DFT results

HSE06 gives Ag2CuSnTe4 [I-42m] (remark: doubtful: it includes the strain energy of another functional's geometry) a formation enthalpy of -0.17 eV atom⁻¹.
r2SCAN predicts that Ti4VBi2 [I4/mcm] has a formation enthalpy of -0.23 eV atom⁻¹.
r2SCAN gives Ba3Ni2RuIr3As6 [F222] a formation enthalpy of -0.75 eV atom⁻¹.
optB88-vdW gives MgHg2Se2S [P1] (remark: doubtful: it includes the strain energy of another functional's geometry) a formation enthalpy of -0.56 eV atom⁻¹.
LDA gives CaCu2Al [R3m] (remark: doubtful: it includes the strain energy of another functional's geometry) a formation enthalpy of -0.16 eV atom⁻¹.
HSE06 predicts that Ba2CuGa3Ge4 [P-4m2] has a formation enthalpy of -0.38 eV atom⁻¹.
HSE06 predicts that YTiGe [I4/mmm] (remark: doubtful: it includes the strain energy of another functional's geometry) has a formation enthalpy of -0.85 eV atom⁻¹.
PBEsol predicts that Ti2Se3 [R-3c] has a formation enthalpy of -1.17 eV atom⁻¹.
PBEsol gives Ca2La2AlGaS8 [Pm] a formation enthalpy of -1.70 eV atom⁻¹.
r2SCAN gives VGeO4 [I4_1md] a formation enthalpy of -2.22 eV atom⁻¹.
rev-vdW-DF2 gives RhSb3Se8 [R-3m] a formation enthalpy of -0.24 eV atom⁻¹.
r2SCAN predicts that a sheet of WMo2O8 [P-3m1] (1L) (remark: doubtful: it includes the strain energy of another functional's geometry) has a formation enthalpy of -2.04 eV atom⁻¹.
LDA predicts that ScMoCr4 [F-43m] has a formation enthalpy of 0.03 eV atom⁻¹.
SevenNet-l3i5 (machine-learned potential) gives Ru2Co2NiAl5 [R-3m] a formation enthalpy of -0.69 eV atom⁻¹.
GAM gives Cd2SnGeP3As [P1] a formation enthalpy of -0.01 eV atom⁻¹.
MACE-MPA-0 (machine-learned potential) predicts that Mg2CdZnO4 [P3m1] has a formation enthalpy of -2.04 eV atom⁻¹.